Calculations on a neutral Ge monovacancy (VGe) (site 2 of 2) in Rh4SrBaGe4 in C2/m, No. 12 (30-atom host supercell) with PBEsol yield an average outward displacement of the defect's nearest neighbors of 0.020 Å and a max. displacement of host atoms of 0.158 Å. Calculations on a neutral Rh monovacancy (VRh) in NiRhAs in P4/nmm, No. 129 (24-atom host supercell) with PBEsol yield an average outward displacement of the defect's nearest neighbors of -0.013 Å and a max. displacement of host atoms of 0.143 Å. With PBEsol, we obtain for a neutral Si vacancy in Y3Si2I in P-3m1 (24-atom cell) an average outward displacement of the defect's nearest neighbors of 0.011 Å and a max. displacement of host atoms of 0.064 Å. Calculations on a neutral Ge-on-Si antisite defect (GeSi) in ordered Ge1.5Si1.5N4 in P-6, No. 174 (28-atom host supercell) with PBEsol yield an average outward displacement of the defect's nearest neighbors of 0.082 Å and a max. displacement of host atoms of 0.094 Å. With r2SCAN, we obtain for a neutral Ti monovacancy (VTi) in ordered Hf0.5Ti0.5O2 in P21/m, No. 11 (24-atom host supercell) an average outward displacement of the defect's nearest neighbors of -0.007 Å and a max. displacement of host atoms of 0.731 Å. With PBEsol, we obtain for a neutral In-on-Sc antisite in InScN2 in P3m1 (36-atom cell) an average outward displacement of the defect's nearest neighbors of 0.060 Å and a max. displacement of host atoms of 0.103 Å. Calculations on a neutral In monovacancy (VIn) in Al2GaInN4 in P-42m, No. 111 (32-atom host supercell) with PBEsol yield an average outward displacement of the defect's nearest neighbors of 0.041 Å and a max. displacement of host atoms of 0.046 Å. With PBEsol, we obtain for a neutral In monovacancy (VIn) (next to 1 As and 3 P) in ordered InP0.5As0.5 in P3m1, No. 156 (36-atom host supercell) an average outward displacement of the defect's nearest neighbors of -0.265 Å and a max. displacement of host atoms of 0.497 Å. With PBE, we obtain for a neutral As monovacancy (VAs) in Li3As in P6/mmm, No. 191 (32-atom host supercell) an average outward displacement of the defect's nearest neighbors of 0.041 Å and a max. displacement of host atoms of 0.063 Å. Calculations on a neutral Ge-on-Se antisite in SnGe2SeTe2 in P3m1 (24-atom cell) with PBE yield an average outward displacement of the defect's nearest neighbors of -0.112 Å and a max. displacement of host atoms of 0.121 Å. With PBEsol, we obtain for a neutral Si vacancy (site 5 of 11) in Ge3Si11 in R3m (42-atom cell) an average outward displacement of the defect's nearest neighbors of -0.536 Å and a max. displacement of host atoms of 1.921 Å. Calculations on a neutral Li monovacancy (VLi) in ordered Na0.75Li0.25I in P-43m, No. 215 (32-atom host supercell) with PBE yield an average outward displacement of the defect's nearest neighbors of 0.059 Å and a max. displacement of host atoms of 0.059 Å. Calculations on a neutral In-on-Sb antisite defect (InSb) in GaAlIn2As3Sb in Pm, No. 6 (32-atom host supercell) with r2SCAN yield an average outward displacement of the defect's nearest neighbors of -0.026 Å and a max. displacement of host atoms of 0.437 Å. Calculations on a neutral O monovacancy (VO) (site 2 of 4) in ordered Hf0.5Zr0.5O2 in P21/m, No. 11 (24-atom host supercell) with PBEsol yield an average outward displacement of the defect's nearest neighbors of -0.061 Å and a max. displacement of host atoms of 0.150 Å. Calculations on a neutral Nb-on-Ta antisite defect (NbTa) in NbTaLi2O6 in R3, No. 146 (40-atom host supercell) with PBEsol yield an average outward displacement of the defect's nearest neighbors of 0.000 Å and a max. displacement of host atoms of 0.026 Å. Calculations on a neutral Hg monovacancy (VHg) (site 2 of 6) in Hg6SeTe5 in P3m1, No. 156 (36-atom host supercell) with PBEsol yield an average outward displacement of the defect's nearest neighbors of -0.306 Å and a max. displacement of host atoms of 0.318 Å. Calculations on a neutral C monovacancy (VC) (next to 3 Si and 1 Sn) in ordered Sn0.125Si0.875C in F-43m, No. 216 (32-atom host supercell) with LDA yield an average outward displacement of the defect's nearest neighbors of -0.027 Å and a max. displacement of host atoms of 0.498 Å. With PBE, we obtain for a neutral Nb-on-Co antisite in C15 NbCo2 in Fd-3m (24-atom cell) an average outward displacement of the defect's nearest neighbors of 0.035 Å and a max. displacement of host atoms of 0.115 Å. With r2SCAN, we obtain for a neutral Si monovacancy (VSi) (next to 1 Mo, 2 Nb, 9 Si and 2 Ti) in MoNb2TiSi8 in C222, No. 21 (24-atom host supercell) an average outward displacement of the defect's nearest neighbors of -0.027 Å and a max. displacement of host atoms of 0.102 Å. Calculations on a neutral Se monovacancy (VSe) (site 2 of 3) in ordered MoSe1.5Te0.5 in P3m1, No. 156 (24-atom host supercell) with PBE+D3(BJ) yield an average outward displacement of the defect's nearest neighbors of -0.056 Å and a max. displacement of host atoms of 0.070 Å. With r2SCAN, we obtain for a neutral O vacancy (next to 1 Mg, 2 Si and 1 Zn) in MgZnSiO4 in Imma (28-atom cell) an average outward displacement of the defect's nearest neighbors of -0.117 Å and a max. displacement of host atoms of 0.707 Å. Calculations on a neutral Al monovacancy (VAl) (site 1 of 3) in Al5W in P6322, No. 182 (36-atom host supercell) with PBEsol yield an average outward displacement of the defect's nearest neighbors of -0.054 Å and a max. displacement of host atoms of 0.136 Å. Calculations on a neutral Si monovacancy (VSi) in chalcopyrite MgSiN2 (32-atom host supercell) with PBEsol yield an average outward displacement of the defect's nearest neighbors of 0.333 Å and a max. displacement of host atoms of 0.340 Å. With PBEsol, we obtain for a neutral Sb monovacancy (VSb) in Cd2BaSb2 in P-3m1, No. 164 (30-atom host supercell) an average outward displacement of the defect's nearest neighbors of -0.293 Å and a max. displacement of host atoms of 0.639 Å.